- Si<sub>1−x</sub>Ge<sub>x</sub> (x = 0.5)/Si<sub>1−x</sub>Ge<sub>x</sub> (x = 0.1875) interface on Si(001): HSE06 + spin-orbit coupling conduction band discontinuity ΔE<sub>c</sub> (positive if higher in Si<sub>0.8125</sub>Ge<sub>0.1875</sub>) -0.124 eV, valence band discontinuity ΔE<sub>v</sub> (positive if higher in Si<sub>0.5</sub>Ge<sub>0.5</sub>) 0.324 eV, calculated band gap E<sub>g</sub> of Si<sub>0.5</sub>Ge<sub>0.5</sub> 0.781 eV, calculated band gap E<sub>g</sub> of Si<sub>0.8125</sub>Ge<sub>0.1875</sub> 0.980 eV